Computed values

HISS predicts that an osmium-for-silicon substitution in quartz (SiO$_2$) (space group P3$_2$21, #154) (spin magnetic moments of 2 and 3 μB in charge states 0 and -1, respectively, metastable in charge state 0) (remark: a lower electronic state was found; such barriers missed their lab check, and real ones can be far lower) has a classical activation energy for electron capture at charge 0, from the CC diagram of 1.05 eV, a non-radiative electron-capture barrier by Marcus theory, starting from charge state 0 of 0.91 eV and a Marcus barrier for hole capture in charge state -1 of 2.26 eV.
HISS gives Ir on Hf's site in monoclinic HfO2 (space group P21/c) (net spin 0 μB at charge -1 and 1 μB at charge -2) (remark: a lower electronic state was found; one charge is never the lowest (negative U); one vibration describes it poorly; the host also self-traps holes; from an extrapolated curve; such barriers missed their lab check, and real ones can be far lower) a classical barrier to hole trapping by the defect in charge state -2, from configuration-coordinate curves of 2.41 eV and a Marcus barrier for hole capture in charge state -2 of 0.79 eV.
HISS gives a ruthenium-for-gallium substitution in hexagonal GaN (net spin moment: 0 μB for charge +1, 1 μB for charge 0) (remark: from an extrapolated curve; such barriers missed their lab check, and real ones can be far lower) a classical activation energy for electron capture at charge +1, from the CC diagram of 0.18 eV.
r2SCAN gives a phosphorus-for-silicon substitution in β-Si$_3$N$_4$ (space group P6$_3$/m, #176) (net spin moment: 0 μB for charge +1, 1 μB for charge 0) (remark: one charge is never the lowest (negative U); from an extrapolated curve; such barriers missed their lab check, and real ones can be far lower) a classical activation energy for electron capture at charge +1, from the CC diagram of 0.01 eV, a non-radiative electron-capture barrier by Marcus theory, starting from charge state +1 of 0.06 eV and a Marcus barrier for hole capture in charge state 0 of 0.95 eV.
HSE06 predicts that Cr on Si's site in diamond cubic Si (space group Fd-3m) (net spin 2 μB at charge 0 and 3 μB at charge -1) (remark: may be a broken-symmetry spin state; from an extrapolated curve; such barriers missed their lab check, and real ones can be far lower) has a classical activation energy for electron capture at charge 0, from the CC diagram of 0.03 eV.
HSE06 predicts that a complex of interstitial hydrogen and interstitial hydrogen in 4H-SiC (net spin moment: 1 μB for charge -1, 0 μB for charge -2) (remark: one charge is never the lowest (negative U); the pair isn't bound at some charges; the carrier changes its orbital on the way; such barriers missed their lab check, and real ones can be far lower) has a classical activation energy for electron capture at charge -1, from the CC diagram of 0.22 eV, a non-radiative electron-capture barrier by Marcus theory, starting from charge state -1 of 0.29 eV and a Marcus barrier for hole capture in charge state -2 of 0.29 eV.